Calculated properties

crystal & space group & functional & a [Å] & cell parameter along the b axis [Å] & c-axis length [Å] & ρ_calc [g/cm3] & mean nearest-neighbour distance [Å] & min. Mn–1NN distance [Å] \\
\hline
MnCo2Ni & Pmma & DFT (PBE) & 4.978 & 3.539 & 4.998 & 8.731 & 2.474 & 2.463 \\